- CsAu (space group Pm-3m), +2.4% biaxial strain in the (110) plane, other dimensions held: DFT-PBEsol energy relative to the unstrained cell 3.870 meV/atom, mean in-plane stress, positive in tension 0.705 GPa
- D022 tantalum trialuminide: DFT-PBEsol density of states within about 0.2 eV of the Fermi level 0.158 states/eV per atom, mean Fermi velocity 3.498 10⁵ m/s, shear modulus (Hill average) 109.5 GPa, Young's modulus (Hill average) 260.4 GPa, elastic constant C11 260.1 GPa, elastic constant C12 102.8 GPa